DFT results

| compound | system | theory | remark | result |
|---|---|---|---|---|
| electron-impact fragmentation of GaCl(AsH$_{3}$) gas into the anion GaCl⁻ and the cation AsH$_{3}$⁺ | - | r2SCAN-D4//ωB97X-D3(BJ) | not checked against measurements | 0 K thermochemical threshold energy 9.51 eV |
| gaseous Ti(SH)3 | name: tris(sulfanyl)titanium | binary-encounter-Bethe (BEB) theory on Hartree-Fock orbitals with an ωB97M-V threshold | not checked against measurements; its ionization threshold is unsure; Hartree-Fock's electronic state may differ from DFT's | Maxwellian electron-impact ionization rate coefficient at T$_{e}$ = 2 eV 7.8e-16 m³/s; Maxwellian electron-impact ionization rate coefficient at T$_{e}$ = 3 eV 5.3e-15 m³/s; Maxwellian electron-impact ionization rate coefficient at T$_{e}$ = 5 eV 2.9e-14 m³/s; Maxwellian electron-impact ionization rate coefficient at T$_{e}$ = 10 eV 1.3e-13 m³/s |
| one Cu atom on free-standing monolayer 1H-MoS2 with Nb in place of one Mo | where it lands | r2SCAN+rVV10 | - | Bader partial charge of copper 0.57 e; Hirshfeld spin moment of Cu 0.00 μ_B; net spin moment 0 μ_B; minimum Cu–S separation 2.21 Å; minimum Cu–Nb separation 2.67 Å |
| substitutional fluorine impurity (F_O) in an amorphous oxide of In and Zn in the atomic ratio 1:3 | where the host O had one 2.02 Å bond to Zn and three bonds to In of 2.11, 2.11 and 2.45 Å | DFT-HSE06 | a learned potential made the glass; not checked against measurements; one site in one model | reaction energy for filling the oxygen vacancy with ½F$_{2}$ (charge state 0 → +1, Fermi level at the CBM, negative if favorable) -4.63 eV; reaction energy for filling the oxygen vacancy with ½F$_{2}$ (charge state +2 → +1, Fermi level at the CBM, negative if favorable) -3.70 eV |
| OH/H-terminated Ge(100)-(2×1) (one of each per dimer, all OH on the same side of the dimer row) | band of the antisymmetric Hf-N stretch of N bonded to two C and Hf (mixed with the rock of CH3 bonded to N; skeletal bend at N bonded to two C and Hf; one mode per cell) at the reacting site after the step O-H* + Hf(NEtMe)4 → O-Hf(NEtMe)3* + HNEtMe, A$_{cell}$ = 1.3 nm² | DFT-PBEsol | not checked against measurements; the product may have lower forms; rough, from few k-points | integrated IR absorption intensity per cell, summed over both in-plane polarisations 25 km/mol |
| unsupported 6-cation-layer (001) slab cleaved from ferroelectric o-Hf$_{0.5}$Zr$_{0.5}$O$_{2}$ (Pca21) | polar axis c, Hf and Zr in alternate planes, with 1 × (O replaced by N on the positive face and H⁺ added on the negative face) per 26 Å² cell | r2SCAN+rVV10 | not checked against measurements | distance between cation planes 1 and 2, counting from the positively polarised side 2.447 Å; distance between cation planes 2 and 3, counting from the positively polarised side 2.555 Å; distance between cation planes 3 and 4, counting from the positively polarised side 2.526 Å; distance between cation planes 4 and 5, counting from the positively polarised side 2.544 Å; distance between cation planes 5 and 6, counting from the positively polarised side 2.500 Å |
| amorphous In-Ga-Zn-O (In:Ga:Zn = 1:3:2) | In atom (with a share of the trapped electrons; neighbours O at 2.08, 2.16, 2.24 and 2.35 Å; nearest metal Ga at 2.70 Å; 2.13 Å from the defect) at an O vacancy holding one H (charge -1; as H on metal; the missing O was bonded to 3 Ga; nearest metals Ga at 1.4 Å, In at 2.1 Å, Zn at 2.4 Å, Ga at 3.3 Å and Ga at 3.4 Å) | LAK on r2SCAN geometries | such values missed their lab check, which had only other elements; a learned potential made the glass; metals trap two of the electrons, and in HSE06 such forms are almost never as stable as charge +1 | ¹¹⁵In C_Q -270 MHz; η$_{Q}$ 0.31 |
| gaseous HfF4(NH3) | name: amminetetrafluorohafnium | CCSD(T)//ωB97X-D3(BJ) | not checked against measurements; the ion is at best metastable; a dipole-bound anion wouldn't show in this basis | AEA to a weakly bound anionic complex of fragments -0.37 eV |
| reaction HI* + F* → HF* + I* on Ru(0001) precovered with 11.8 O per nm² | lateral cell area: 1.02 nm² | RPBE//rev-vdW-DF2 | the barrier may be too low, as DFT didn't follow the whole path; DFT didn't follow the whole path | E$_{a}$ relative to separately adsorbed reactants 0.41 eV; reverse E$_{a}$ relative to isolated adsorbed products 1.71 eV |
| unsupported (110) nanosheet comprising 8 cationic layers of c-ZrO$_{2}$ (Fm-3m) | H$_{2}$O adsorbed on both faces, 2 per 36 Å² on each | r2SCAN+rVV10 | not checked against measurements; the film left that phase as it relaxed, and what it became depends on the search | mean metal–ligand bond length of surface H$_{2}$O species attached to 1 metal centre 2.25 Å; net Bader charge averaged over surface H$_{2}$O units each bonded to 1 metal ion 0.02 e |
| [Ru(C$_{3}$H$_{10}$N$_{2}$)(H$_{2}$O)$_{4}$]³⁺(aq) | octahedral, doublet, ligand bound by 2 amine N; ligand, in any protonation state: 1,3-diaminopropane | ωB97M-V/SMD//B3LYP-D4 with 12 explicit outer waters | - | total IAO charge on the outer water molecules 0.73 e |
| gaseous Ag(CO) | name: carbonylsilver | binary-encounter-Bethe (BEB) theory on Hartree-Fock orbitals with an ωB97M-V threshold | not checked against measurements; Hartree-Fock's electronic state may differ from DFT's | Maxwellian electron-impact ionization rate coefficient at T$_{e}$ = 2 eV 9.2e-16 m³/s; Maxwellian electron-impact ionization rate coefficient at T$_{e}$ = 3 eV 4e-15 m³/s; Maxwellian electron-impact ionization rate coefficient at T$_{e}$ = 5 eV 1.6e-14 m³/s; Maxwellian electron-impact ionization rate coefficient at T$_{e}$ = 10 eV 6.2e-14 m³/s |